r2SCAN+rVV10 gives a surface O atom (bonded to Si, and to W of the adsorbate; 0.1 Å above the adsorbate-free surface's top heavy atom) beside the adsorbed product of the step O-H* + WF6 → O-WF5* + HF on OH-terminated α-cristobalite SiO2(101) bearing 4.9 single Si–OH groups per square nanometer (adsorption density 0.61 nm⁻²) (remark: the product may have lower forms) a r(O-Si) of 1.65 angstrom and a r(O_surf–W_ads) of 1.83 angstrom.